Computed values

GaMo4S8 [F-43m] was studied in optB86b-vdW, where its local spin moment on Mo equals 0.15 μ_B.

Within vdW-DF2, MoF₅ [C2/m] is found to have a local spin moment on Mo of 0.47 μ_B.